DFT results

crystal	symmetry	case	theory	remark	result
ScAuZn	P-62m	-	PET-MAD-S 1.6 (machine-learned potential)	-	cell volume per atom 18 A^3/atom
Cd5SSe4	I-4m2	-	PET-MAD-S 1.6 (machine-learned potential)	-	min. optical phonon freq. at Γ (imag. as negative) 34.69 cm^-1
RbAlF2Cl2	P4/mmm	-	PET-MAD-S 1.6 (machine-learned potential)	-	c44 33.61 GPa; ν (Hill average) 0.228; longitudinal acoustic velocity (polycrystalline average) 5.752 km/s; S-wave velocity of the polycrystalline material 3.413 km/s; elastic Debye temperature θD 420.3 K
strontium magnesium tungsten nitride SrMg2WN4	Pmn2_1	V_N^{0} (3-fold site), 32-atom cell, chemical potentials of the pure elements	r2SCAN+D3(BJ)	doubtful: a label or description may not fit the structure that was computed	formation energy 4.1 eV
Pt-Sn-Bi compound Pt2SnBi	P-6m2	(11-20) slab, film 10.6 angstroms in thickness	r²SCAN	doubtful	density of states within about 0.2 eV of the Fermi energy 0.432 states/eV per atom
vanadium sulfide V5S4	I4/m	Cl_S, on 1 of 12 sublattice sites	HSE06	doubtful: it includes the strain energy of another functional's geometry	substitutional energy 1.9 eV
W-Ru-Ni compound WRuNi2	I4/mmm	(100) slab, film 5.4 angstroms in thickness	WC	doubtful: it includes the strain energy of another functional's geometry	surface energy per unit area 3.4 J/m^2
Sc-Zr-Rh compound Sc5ZrRh6	Cmmm	(010) slab, film 6.7 angstroms in thickness	HSE06	-	vacuum work function 4.0 eV